DFT results

| Compound | System | Functional | Remark | In 3d core-level binding energy shift relative to the In average in the defect-free film [eV] |
|---|---|---|---|---|
| low-density amorphous InGaZnO4 (5.53 g/cm³) | In atom (with a share of the trapped electrons; neighbours O at 2.08, 2.27 and 2.52 Å; nearest metal Ga at 2.68 Å; 3.38 Å from the defect) at an O vacancy holding one H (charge -1; as H on metal; the missing O was bonded to 2 In, 1 Ga and 1 Zn; nearest metals Zn at 1.9 Å, Ga at 2.0 Å, In at 2.6 Å, In at 2.8 Å and Ga at 3.2 Å) | r²SCAN ΔSCF | not checked against measurements; a learned potential made the glass; metals trap two of the electrons, and in HSE06 such forms are almost never as stable as charge +1; without the cell's charged background, about 0.2 eV higher per unit of positive charge | -0.35 |